InGaAlAs3 (Imm2), (100) surface, 10.3 Å film
functional: DFT-LDA
VBM depth below vacuum: 5.06 eV